Simulation summary

Compound & Space group & System & experiment & Functional & Calculated electronic band gap [eV] \\
\hline
wurtzite BN & - & +2.25% shear strain between [11-20] and [1-100] & unstrained BN (h-BN, P63/mmc): band gap 5.9 eV (approximate) & non-SCC DFTB (tight binding) & 8.6 \\
Cu$_{2}$Ti$_{3}$ & I4/mmm, tetragonal & at 2 GPa & - & HSE & 0.0 \\
wurtz-kesterite ZnCu$_{2}$SiS$_{4}$ & - & +1% uniaxial strain along [100] & unstrained ZnCu2SiS4 (orthorhombic, wurtzite-derived, Pmn21): band gap 3.04 eV & HSE & 3.0 \\
KNaTl2I4 & P2/m & +1.5% uniaxial strain along [100] & - & evGW@r2SCAN & 4.8 \\
Be$_{5}$CdS$_{5}$Se & P3m1, trigonal & - & - & HSE & 2.9 \\
RuRb$_{4}$O$_{4}$ & C2/m, monoclinic & - & - & HSE & 2.0 \\
La$_{4}$S$_{2}$TeSeH$_{4}$ & C2/m, monoclinic & +1.6% biaxial strain in the (001) plane & - & r²SCAN & 2.4 \\
Pb$_{3}$Ge$_{4}$S$_{3}$Se$_{4}$ & R3m, rhombohedral & - & - & BLYP & 0.9 \\